Within MACE-MPA-0+D3(BJ) (machine-learned potential), ordered Cd$_{0.25}$Zn$_{0.75}$S (P$\bar{4}$3m, #215) is found to have a volume of 20.8 Å³ per atom.
Within SevenNet-l3i5+D3(BJ) (machine-learned potential), PZT 50/50 (Pb$_2$ZrTiO$_6$) (Pmm2, #25) (Pm starting geometry) is found to have a volume of 14.0 Å³ per atom.